First-principles data

According to PBEsol ΔSCF on r2SCAN+rVV10 geometries, a surface Al atom (bonded to 5 O; 2.4 Å below the adsorbate-free surface's top heavy atom) beside intact adsorbed ZnEt2 on bare a-Al<sub>2</sub>O<sub>3</sub> (0.90 nm⁻² coverage) (remark: its lab check passed, but had no case like this; one small patch, and a learned potential made the glass; at best metastable, as a reacted form is lower; a bond of the surface opens) has an Al 2p3/2 BE shift from the substrate signal of 0.46 eV.

At the RPBE//rev-vdW-DF2 level, atomic hydrogen on the Si-terminated (011) surface of IrSi (lattice axes b < a < c), precovered with 12.7 H atoms per nm² (supercell area of 1.57 nm²) (remark: the same calculation in rev-vdW-DF2 missed its lab check on clean surfaces) shows a ΔE<sub>form</sub>, H<sub>2</sub>(g) reference of -0.11 eV and a change in adsorbate binding energy from the clean surface (positive = weakened, negative = strengthened) of 0.12 eV.

At the G0W0@ωB97X-D3(BJ)//ωB97X-D3(BJ) level, gaseous Ga(acac)3 (name: tris(acetylacetonato)gallium) (remark: not checked against measurements) shows an electron binding energy of occupied level 20, numbered downward from the highest with degenerate levels taken together of 16.7 eV, an electron binding energy of occupied level 21, numbered downward from the highest with degenerate levels taken together of 17.2 eV, an electron binding energy of occupied level 22, numbered downward from the highest with degenerate levels taken together of 18.9 eV, an electron binding energy of occupied level 23, numbered downward from the highest with degenerate levels taken together of 19.0 eV, an electron binding energy of occupied level 24, numbered downward from the highest with degenerate levels taken together of 22.4 eV and an electron binding energy of occupied level 25, numbered downward from the highest with degenerate levels taken together of 23.6 eV.

According to RPBE on r2SCAN+rVV10 geometries, a lone manganese (Mn) atom on free-standing monolayer h-BN with an isolated B vacancy, lattice stretched 4% in both in-plane directions (remark: not checked against measurements; leaving the opening costs more) has a through-plane migration barrier across the sheet from the landing site of 0.30 eV.

At the r2SCAN+rVV10 level, the reaction Zr* + 4 F* + 2 HNMe2(g) → Zr vacancy + ZrF2(NMe2)2(g) + 2 HF(g) at a top Zr atom (originally bonded to 6 F; already out on the surface, 6.4 Å from its lattice site) on fluorinated monoclinic ZrO<sub>2</sub>(-111) surface at a F coverage of 18.0 nm⁻² (restructured surface, 1.33 nm² supercell) (remark: this method missed its lab check on which materials etch; the surface has many rebuilt forms, and lower ones may exist; the surface is metastable, as it has a lower form) shows an overall ΔE per removed atom of 4.85 eV.

According to r2SCAN, Ga migration by the interstitial mechanism in TiC [Fm-3m] (remark: not checked against measurements) has a 3D migration barrier of 2.87 eV, a formation energy of the highest transition state for Ga migration, referenced to bulk Ga of 9.15 eV, an E<sub>int</sub> − E<sub>min</sub>, with E<sub>int</sub> for the true interstitial and E<sub>min</sub> for the lowest-energy form, on a host site of 0.84 eV and an E<sub>m</sub> for the direct interstitial mechanism, solute never residing on a host site of 2.02 eV.

At the RPBE ΔSCF on r2SCAN+rVV10 geometries level, a C atom (in CH3Al; bonded to 3 H and Al) of the adsorbed product of the step AlMe2* → AlMe* + Me* (earlier: AlMe3 monomer dissociates at its bond to Me) on bare Rh(111) (coverage 1.01 per nm²) (remark: not checked against measurements; the product may have lower forms) shows a C 1s CLS (reference: C bonded to 3 H and Al in TMAl gas, WF of the adsorbate-free surface added) of -0.88 eV.

At the r2SCAN level, V_Ge near the interface of SiO<sub>2</sub> on a strain-relaxed Si<sub>0.25</sub>Ge<sub>0.75</sub>(001) substrate (4.7 Å deep in Si<sub>0.25</sub>Ge<sub>0.75</sub> from interface 2, site coordinated by 3 Ge and 1 Si) (remark: one site in one model; a nearby site is lower; a lower state of another sort isn't counted; includes a wider rearrangement of the stack; the carrier is trapped on other atoms nearby; the same calculation in HSE06 missed its lab check) shows an effective correlation energy U for defect charge q = +1 of 0.15 eV.

According to DD-PBE0 on HSE06 geometries, a Hf<sub>In</sub>-O<sub>i</sub> pair in c-In<sub>2</sub>O<sub>3</sub> (charge 0, spin 1/2, on the In site with 6 O at a mean 2.19 Å, about C1 symmetry, nucleus: O with 3 In at 2.11 to 2.23 Å and 1 Hf at 2.16 Å, 2.49 Å from the atom with the most spin) (remark: this charge is never the stable one) has an isotropic part of the ¹⁷O hyperfine tensor of -6.84 MHz, a ¹⁷O anisotropic HFCC A<sub>aniso</sub> (A∥ = A<sub>iso</sub> + 2A_aniso) of -4.33 MHz, an e²qQ/h for ¹⁷O of -0.97 MHz and a Voronoi atomic spin population ρ of 0.022 electrons.

According to r2SCAN+rVV10, the reaction Si-H + CH3OH → Si-OCH3 + H2 of one molecule with one Si-H bond in amorphous Si:H at 10 at.% H concentration (cell composition H<sub>12</sub>Si<sub>108</sub>) (at one representative 1.5 Å bond, attacked Si with bond lengths Si–H 1.50 Å and Si–Si 2.33, 2.35 and 2.48 Å, leaving H bonded to 1 Si) (remark: barely checked against measurements; a learned potential made the glass; other bonds change too; probably about 0.2 eV too low, to judge by coupled cluster on molecules; the highest of 2 saddles) has a ΔE‡ relative to the molecule's lowest minimum beside the bond of 2.36 eV.

According to ωB97X-D3(BJ), the gas-phase protolysis Ti(N(CH3)2)2Cl2 + HCOOH → Ti(N(CH3)2)(HCOO)Cl2 + HN(CH3)2 has a newly formed Ti–O bond distance in product 1 of 2.10 Å, a Mayer bond order of the new Ti-O bond in the first product of 1.11, a q_Ti (Hirshfeld, product 1) of 0.48 e, a length of the new hydrogen–nitrogen bond in the second reaction product of 1.01 Å and a MBO(H–N) for the new bond in the second product of 0.98.

At the HSE06 on r2SCAN geometries level, an O atom (bonded to 1 In, 1 Ga and 1 Zn; 2.84 Å from the defect) at an O vacancy with one H 4.2 Å away (charge -1; as H on metal; the missing O was bonded to 2 In, 1 Ga and 1 Zn; the metals nearest to the vacant site are In at 1.6 Å, In at 2.0 Å, Zn at 2.2 Å, Ga at 3.3 Å and Ga at 3.4 Å) in amorphous InGaZnO4 (remark: such values missed their lab check; a learned potential made the glass; metals trap two of the electrons, and in HSE06 such forms are almost never as stable as charge +1) shows a NQCC C_Q for ¹⁷O of 4.24 MHz.

At the PBEsol level, the band of the O-H stretch of hydrogen-bonded OH bonded to Si (one mode per cell) at the reacting site after the step O-HfCl3* + tBuOH → O-HfCl2(OtBu)* + HCl (earlier: HfCl4 binds at O-H and loses Cl as HCl) on α-cristobalite SiO2(101) with 4.9 single silanols per nm² (1.6 nm² cell) (remark: such values missed their lab check in r2SCAN+rVV10; the product may have lower forms) shows a harmonic frequency ω of 3063 cm-1.

According to r2SCAN, H-doped Σ5 (310)[001] symmetric tilt grain boundary of bcc W (ground-state interstitial site, Γ = 1/0.79 atoms/nm²) (remark: this method missed its lab check) has an impurity segregation energy, bulk W interstitial site as zero (negative = exothermic segregation) of -1.03 eV.

According to DD-PBE0 on HSE06 geometries, a Li<sub>Mg</sub>-Vac<sub>Mg</sub> pair in magnesium oxide (MgO) (charge -1, spin 1, about C2v symmetry, nucleus: O with 5 Mg at 2.02 to 2.07 Å, 3.06 Å from the atom with the most spin, mean of 2 alike) has an isotropic part of the ¹⁷O hyperfine tensor of -4.02 MHz, a ¹⁷O anisotropic HFCC A<sub>aniso</sub> (A∥ = A<sub>iso</sub> + 2A_aniso) of -3.45 MHz, an e²qQ/h for ¹⁷O of 0.87 MHz and a Voronoi atomic spin population ρ of 0.043 electrons.

According to rev-vdW-DF2, HCO adsorbed on Ru(10-15) precovered with 1.8 (Cp) per nm² (1.69 nm² cell) (remark: this method missed its lab check on clean surfaces; the clean surface's cell may differ in width) has a change in adsorbate binding energy from the clean surface (positive = weakened, negative = strengthened) of 0.07 eV.

According to optB88-vdW//rev-vdW-DF2, the reaction Al(C2H5)3* → Al(C2H5)2* + C2H5* on Al-terminated RuAl(100) precovered with 2.5 acac per nm² (1.61 nm² cell, acac: acetylacetonate) (remark: the same calculation in rev-vdW-DF2 missed its lab check on clean surfaces' barriers; the clean surface's cell may differ in width) has a change in apparent activation energy relative to the clean surface, both measured from the gas phase of 0.73 eV.

According to RPBE, diffusion of the N self-interstitial along the Σ9 (221)[1-10] symmetric tilt grain boundary in rock-salt TiN (remark: not checked against measurements) has a ΔE<sub>seg</sub> (reference: same defect in bulk TiN, negative = segregation favored) of -4.77 eV.

According to RPBE, an individual Sn atom on the (100) surface of Ag (remark: the same calculation in r2SCAN+rVV10 missed its lab check on metal adatoms) has an adatom binding energy relative to the free atom (negative = bound) of -2.760 eV.

According to ωB97M-V//r2SCAN+rVV10, the ligand transfer F* + SiCl2(CH3)2 → Cl* + SiFCl(CH3)2, which hands Cl to a top Hf atom (originally bonded to 6 F) on HfF<sub>4</sub> in the amorphous phase (1.39 nm² supercell) (remark: r2SCAN+rVV10 missed its lab check on barriers; a more strongly bound state lies off this path; one site of one small amorphous model) has an overall energy barrier, desorption included (largest energy rise from any state to any later state) of 0.78 eV.

According to PBEsol ΔSCF on r2SCAN geometries, an Al atom (bonded to 5 O at 1.82 to 2.05 Å; 3.1 Å into the amorphous Al2O3 from the electrode's outer plane) in a stack of amorphous Al2O3 between TaN(001) electrodes (remark: atoms' shifts narrowly missed their lab check; one small model of the interface; the stack has a lower, rebuilt form; a final state screened by an electron from the metal, up to 1 eV under the poorly screened one; the shift's zero is unsure by a few tenths of an eV; the frozen core made Al's shifts 12% off in test molecules) has an E<sub>B</sub> − ⟨E<sub>B</sub>⟩ for Al 2p (average taken in amorphous Al<sub>2</sub>O<sub>3</sub>, 3–5.5 Å from the metal) of 0.36 eV, an initial-state term of ΔE<sub>B</sub>(Al 2p) relative to the mean E<sub>B</sub> at 3–5.5 Å from the metal in the a-Al<sub>2</sub>O<sub>3</sub> of 0.62 eV and an electronic relaxation contribution to the Al 2p BE shift vs. the average over aluminum atoms 3 to 5.5 Å from the metal in amorphous Al<sub>2</sub>O<sub>3</sub> of -0.26 eV.

According to HISS, vanadium (V, which isn't a vacancy) on Zr's site in monoclinic ZrO2 [P21/c] (net spin 0 μB at charge +1 and 1 μB at charge 0) (remark: the host also self-traps holes; such values missed their lab check) has an E<sub>em</sub> for hole capture at q = 0 (vertical, if radiative) of 0.65 eV and a vertical optical ionization energy, hole to the valence band, initial charge state +1 of 3.20 eV.

According to r2SCAN+rVV10, Re ad-cluster of 6 atoms on Ir(111) (without surface reaction) (remark: this method missed its lab check) has an E<sub>upright</sub>/heaped − E<sub>flat</sub> of 0.86 eV.

According to ωB97M-V//ωB97X-D3(BJ), the gas-phase protolysis Ti(NH2)CpCl2 + NH3 → Ti(NH2)2CpCl + HCl (remark: this method missed its lab check on transition metals' reaction enthalpies) has a 298 K reaction enthalpy of 89.6 kJ mol⁻¹, a Δ<sub>r</sub>G(100 °C, 1 bar) of 86.4 kJ mol⁻¹, a Δ<sub>r</sub>G(200 °C, 1 bar) of 85.5 kJ mol⁻¹, a Δ<sub>r</sub>G(300 °C, 1 bar) of 84.3 kJ mol⁻¹ and a Δ<sub>r</sub>G(400 °C, 1 bar) of 83.0 kJ mol⁻¹.